DFT results

formula & symmetry & functional & γ_surf [J/m2] \\
\hline
(201)-oriented ZnBe3Se4 surface & P-4m2 & r²SCAN+rVV10 & 0.80 \\